Computed values

Calculations on Pb5In7 [Pmm2] (ε_biax = +0.75% in the (001) plane) with r2SCAN+SOC yield a density of states within about 0.4 eV of the Fermi level of 0.452 states/eV per atom and a mean in-plane stress, positive in tension of 0.325 GPa.

Calculations on FeAl2V [Cccm] with DFT-r2SCAN yield a density of states within about 0.4 eV of the Fermi level of 0.581 states/eV per atom, a spin polarisation near the Fermi level of 15.22 % and a largest spin moment on one atom of 2.603 μB.

With r2SCAN+D3(BJ), we obtain for Ca4ZnCu5Al2 [Amm2] a density of states within about 0.4 eV of the Fermi level of 0.447 states/eV per atom.

Calculations on CrCoPt6 [P4mm] (+2% biaxial strain in the (001) plane, other dimensions held) with DFT-HSE06 yield a density of states within about 0.4 eV of the Fermi level of 0.599 states/eV per atom and a largest spin moment on one atom of 3.500 μB.

With r2SCAN+rVV10, we obtain for Rh4V4As3P [Pm] (fixed Nb4Rh4As3P cell) a density of states within about 0.4 eV of the Fermi level of 0.712 states/eV per atom, a spin polarisation near the Fermi level of 22.40 % and a largest spin moment on one atom of 1.827 μB.

With WC, we obtain for NiCr5Nb6 [Immm] a density of states within about 0.4 eV of the Fermi level of 0.957 states/eV per atom.

With DFT (LDA), we obtain for Mo6W2Nb3Ta [Immm] (12 GPa) a density of states within about 0.4 eV of the Fermi level of 0.504 states/eV per atom.

With DFT-PBEsol, we obtain for Ni4PtRuSi6 [Pmm2] a density of states within about 0.4 eV of the Fermi level of 0.249 states/eV per atom, a shear modulus (Hill average) of 84.58 GPa, a Young's modulus (Hill average) of 222.6 GPa, a Poisson's ratio (Hill average) of 0.316, a longitudinal speed of sound in a polycrystal of 6.278 km/s and a transverse speed of sound in a polycrystal of 3.256 km/s.